cubic ZrMo$_2$(110) on cubic boron phosphide (110); r2SCAN+rVV10; minimum atom–atom distance between film and substrate 2.17 Å; interface dipole potential -0.98 eV
rhombohedral KDyS$_2$(0001) on a monoclinic vanadium pentoxide (001) substrate; r2SCAN+rVV10 with HSE06 band edges (remark: 4f levels left out); valence-band offset (KDyS$_2$ minus V$_2$O$_5$) 2.12 eV; conduction-band offset (KDyS$_2$ minus V$_2$O$_5$) 2.45 eV
cubic cadmium selenide (110) on tetragonal silver indium selenide (110); r2SCAN+rVV10; separation work 0.90 J/m^2; d$_{min}$ across the interface 2.60 Å; interface dipole energy -0.10 eV
α-Ti$_3$SiC$_2$(0001)/cubic germanium(111) contact; r2SCAN+rVV10 with HSE06 band edges (remark: this method failed a lab check: a barrier's change between two metals on one substrate); n-SBH 0.70 eV; p-SBH -0.03 eV
chalcopyrite copper aluminum ditelluride (103) on a tetragonal silver gallium selenide (103) substrate; r2SCAN+rVV10 with HSE06 band edges (remark: not checked against measurements); valence-band offset (CuAlTe$_2$ minus AgGaSe$_2$) 0.54 eV; conduction-band offset (CuAlTe$_2$ minus AgGaSe$_2$) 1.27 eV
cubic lanthanum monoselenide (100) on cubic antiperovskite Ca$_3$PN(100); r2SCAN+rVV10; minimum atom–atom distance between film and substrate 2.25 Å; interface dipole potential 0.74 eV
tetragonal Zr$_3$Te(110) on α-CdP$_2$(100); r2SCAN+rVV10 (remark: this method failed a lab check: work of separation); separation work 3.11 J/m^2
cubic zirconium carbide (100) on cubic MgAu(100); r2SCAN+rVV10; separation work 2.64 J/m^2; minimum atom–atom distance between film and substrate 2.19 Å; CPD -0.91 eV
Ti$_3$La gate on amorphous hafnium oxide; r2SCAN (remark: a learned potential made the glass; this method failed a lab check: effective work function on HfO₂); WF_eff 3.339 eV
tetragonal TiAlN$_2$(001) [rock salt (100)] on hexagonal niobium nitride (10$\bar{1}$0); r2SCAN+rVV10; separation work 4.24 J/m^2; minimum atom–atom distance between film and substrate 1.89 Å; CPD -3.09 eV
bcc lithium(110) on cubic iron(110); r2SCAN+rVV10; separation work 2.21 J/m^2; minimum atom–atom distance between film and substrate 2.51 Å; CPD -1.77 eV
CuZn(110)/polar orthorhombic hafnia-structured hafnium oxide (100); r2SCAN+rVV10 (remark: this method failed a lab check: a work of adhesion's change between two substrates); ideal work of separation (W$_{sep}$) 0.92 J/m^2; interfacial work of adhesion (bounded above by 2γ of the metal) 0.92 J/m^2; Young's contact angle 115 deg
ruthenium(0001)/Sn-terminated strontium stannate (010); r2SCAN+rVV10 (remark: this method failed a lab check: a work of adhesion's change between two substrates); ideal work of separation (W$_{sep}$) 2.31 J/m^2; interfacial work of adhesion (bounded above by 2γ of the metal) 2.31 J/m^2; Young's contact angle 107 deg
AgMg(110)/baddeleyite-structured hafnium oxide (001); r2SCAN+rVV10; film–substrate separation 1.70 Å
orthorhombic MgTe$_2$O$_5$(001) on tetragonal zirconia(001); r2SCAN+rVV10; separation work 0.39 J/m^2; minimum atom–atom distance between film and substrate 2.20 Å; interface dipole potential -1.72 eV
ferroelectric orthorhombic hafnium oxide (110) on orthorhombic lithium triborate (100); r2SCAN+rVV10; separation work 1.94 J/m^2; minimum atom–atom distance between film and substrate 1.45 Å; interface dipole potential -1.20 eV